DFT results

binary-encounter-Bethe (BEB) theory on Hartree-Fock orbitals with an ωB97M-V threshold predicts that gaseous MoOCl3 (name: trichlorooxomolybdenum) (remark: not checked against measurements; Hartree-Fock's electronic state may differ from DFT's) has a total electron-impact ionization cross section at 10 eV of 0.0521 Å², a total electron-impact ionization cross section at 12 eV of 0.186 Å², a total electron-impact ionization cross section at 15 eV of 1.01 Å², a total electron-impact ionization cross section at 20 eV of 4.11 Å², a total electron-impact ionization cross section at 30 eV of 8.58 Å² and a total electron-impact ionization cross section at 50 eV of 12.4 Å².